First-principles data

NiP (space group Pbca), reaction: uptake_S by the RPA on a reaction (on r2SCAN's orbitals) => energy released on reaction with solid S (RPA) 0.46 eV per S atom